1. Fm-3m CoSi2(111) on P4/nmm SnO(001): r2SCAN+rVV10 shortest distance across 2.51 Å, interface dipole 1.35 eV
2. Ta(111) grown on AlGaAs2(100) [zincblende (110)], fit 4: r2SCAN+rVV10 shortest distance across 2.51 Å, interface dipole -0.862 eV